First-principles data

At the r²SCAN+rVV10 level, TiCoSb(110)/BAs(110) shows a work of separation per unit area of 1.90 J m⁻², a closest atomic contact across the interface of 2.11 Å and an interface dipole barrier of -1.08 eV. According to r²SCAN+rVV10, trigonal La2O3(0001)/NaBr(110) has a work of separation per unit area of 0.50 J m⁻², a closest atomic contact across the interface of 2.26 Å and an interface dipole barrier of 0.23 eV.